First-principles data

ZrSe2 [#60]
functional: DFT (PBEsol)
average volume per atom: 24.7 Å^3/atom

Ti3Cu2Al [Pmmn], +0.8% uniaxial strain along [010]
functional: SevenNet-0 (machine-learned potential)
average volume per atom: 15.1 Å^3/atom